First-principles data

crystal, symmetry, theory, modulus of rigidity [GPa], Young's modulus E [GPa]
MgMn2(PO4)2, "P-1, No. 2", r2SCAN+U, 38, 100
BiGa2Te3, "Immm, No. 71", r2SCAN+rVV10, 21, 54
CsSmS2, R-3m, r2SCAN+rVV10, 27, 68
Co3Pd5, "P4/mmm, No. 123", r2SCAN+rVV10, 72, 193
CrPt8, I4/mmm, DFT-r2SCAN, 73, 201
FeSi23O48, C2, DFT-r2SCAN, 41, 91
NaLi2AsO4, "Pmn21, No. 31", DFT-r2SCAN, 33, 84
Cs2AlHF4, "Pnma, No. 62", DFT-r2SCAN, 18, 45
U2Co21B6, "Fm-3m, No. 225", DFT-r2SCAN, 88, 234
skutterudite Ge3Ir2S3, -, DFT-r2SCAN, 87, 215
Ti3ZnO, Pm-3m, r2SCAN+rVV10, 56, 149
Ni3In2O8, C2/m, DFT-r2SCAN, 68, 182
Y4ZrN5, "C2/m, No. 12", DFT-r2SCAN, 139, 334
SrCa2CdO4, R-3m, DFT-r2SCAN, 62, 157
K2NiF4-type Ca2GeO4, -, DFT-r2SCAN, 96, 239
Mg2CdSe3, "C2/c, No. 15", r2SCAN+rVV10, 42, 105
Ruddlesden–Popper KLaTiO4, -, DFT-r2SCAN, 49, 127
Ga4As3P, "P-43m, No. 215", r2SCAN+rVV10, 50, 124
Ni3Cu, "I4/mmm, No. 139", DFT-r2SCAN, 88, 232
YCoAsO, "P4/nmm, No. 129", DFT-r2SCAN, 56, 143
V16Se15S, Fmm2, DFT-r2SCAN, 53, 132
MgCd4Se5, "I-4, No. 82", r2SCAN+rVV10, 15, 41
YMnB, "P4/nmm, No. 129", DFT-r2SCAN, 53, 130
CeSmSi, I4/mmm, r2SCAN+rVV10, 49, 118
MgZnSeS, "P3m1, No. 156", DFT-r2SCAN, 23, 62
Ti3Ta2MoB4, "Amm2, No. 38", DFT-r2SCAN, 178, 426
Ga3VO7, "R3m, No. 160", DFT-r2SCAN, 58, 155
Ce2ZrN3, "Immm, No. 71", DFT-r2SCAN, 102, 253
Ta6Nb3Mo, "P21/m, No. 11", DFT-r2SCAN, 57, 157
ScTiGe4, Amm2, DFT-r2SCAN, 71, 171
Ti6NiC4, "C2/m, No. 12", DFT-r2SCAN, 82, 209
ZnTi5N6, "C2/m, No. 12", DFT-r2SCAN, 179, 442